Simulation summary

compound & symmetry & system & functional & remark & computed E_g [eV] \\
\hline
Cd3HgSTe3 & R3m, rhombohedral & - & DFT (PBEsol) & - & 0.00 \\
SnHg3Se4 & I-42m, tetragonal & - & DFT-LDA & doubtful: the gap is so narrow that the bands may be crossed or inverted & 0.12 \\
SnMo3S6Te2 & P3m1 & - & optB86b-vdW & - & 0.00 \\
SnPt2S3Se3 & P3m1, trigonal & -1.6% biaxial strain parallel to (0001) & GW (G₀W₀@PBEsol) & - & 1.14 \\